Computed values

DFT-r2SCAN predicts that a Ga atom (with a share of the trapped electrons; neighbours O at 1.85, 1.86 and 1.93 Å; nearest metal Zn at 2.50 Å; 2.21 Å from the defect) at interstitial H (charge -1; as a hydroxyl; nearest metals Ga at 2.2 Å, Zn at 2.3 Å, Ga at 2.7 Å, Ga at 2.7 Å and In at 3.0 Å) in amorphous InGaZnO4 (remark: a learned potential made the glass; metals trap two of the electrons, and in HSE06 such forms are almost never as stable as charge +1) has a gain of s electrons in the atom's sphere (relative to the same atom without the defect) of 0.12.